the reactant complex of the gas-phase protolysis W(OH)3Cl2 + H2O → W(OH)4Cl + HCl, doublet
functional: ωB97X-D3(BJ)
H-Cl distance (bond that the reaction forms): 2.87 Å
H-Cl Mayer bond order (bond that the reaction forms): 0.00